| Crystal | Space group | System | Theory | Remark | Result |
|---|---|---|---|---|---|
| (1 1 0) tetragonal Hf4TiZn5 surface | P4/mmm | film 6.8 angstroms in thickness | DFT (r2SCAN) | - | mean distance to the closest neighbouring atom 2.780 Å; distance between the top and bottom atomic planes of the slab 4.676 Å; min. internuclear distance 2.626 Å |
| tetragonal La5Zn3 | P4/mmm | neutral interstitial hydrogen atom (H(i)), 32-atom host supercell, Zn-rich regime | DFT (r2SCAN) | - | defect formation enthalpy ΔHf -1.00 eV |
| (0 0 1) tetragonal Nb2Mo surface | I4/mmm | film 19.4 angstroms in thickness | DFT (LDA) | doubtful: it includes the strain energy of another functional's geometry | γ_surf 3.00 J/m² |
| (0 1 0) orthorhombic Ga2Al3P3Sb2 surface | Imm2 | film 10.1 angstroms in thickness | WC | doubtful: it includes the strain energy of another functional's geometry | γ_surf 0.86 J/m² |
| (0 1 0) orthorhombic MoPt5 surface | Cmmm | film 11.8 angstroms in thickness | DFT (r2SCAN) | - | γ_surf 1.79 J/m² |
| tetragonal MgTiZn6 | P4/mmm | neutral magnesium antisite on the titanium site (Mg(Ti)), relative to the pure elements, supercell of 32 atoms | PET-MAD-S 1.6 (machine-learned potential) | - | defect formation enthalpy ΔHf 0.88 eV |
| Ca5As4P4 | C2/m | Sn substituting for As, 1 in 8 | DFT (r2SCAN) | doubtful: the moment doesn't fit the electron count, so bands are partly filled on this k-mesh | net spin magnetic moment per cell 0.778 μ_B; largest local magnetic moment (spin contribution) 0.149 μ_B |
| RbC3O3 | C2/m | neutral O vacancy (site 2 of 2), 28-atom cell | DFT (r2SCAN) | - | lowest photon energy hν with α ≥ 10 μm⁻¹ 1.457 eV; reflectance (589 nm) 17.26 %; refractive index at 589 nm 1.129; imaginary part of the refractive index at 589 nm 0.962; refractive index at 193 nm 1.235; imaginary part of the refractive index at 193 nm 0.161 |
| tetragonal CaYPd6 | P4/mmm | neutral yttrium antisite on the palladium site (Y(Pd)) (next to 4 Ca and 8 Pd), relative to the pure elements, supercell of 32 atoms | MACE-MPA-0 (machine-learned potential) | - | defect formation enthalpy ΔHf -0.59 eV |
| (1 1 0) tetragonal VPd2Au2 surface | I4/mmm | film 3.9 angstroms in thickness | hybrid DFT (HSE06) | - | theoretical band gap 0.00 eV |
| HfTaSe | P4/nmm | neutral Hf vacancy, 24-atom cell | optB88-vdW | - | DOS within ~0.4 eV of EF 0.605 states/eV per atom |
| Ta2GaC MAX phase | - | tin substituting for tantalum (Sn(Ta)), 1 of 16 replaced | MS-PBEl | doubtful: it includes the strain energy of another functional's geometry | substitutional energy 4.16 eV |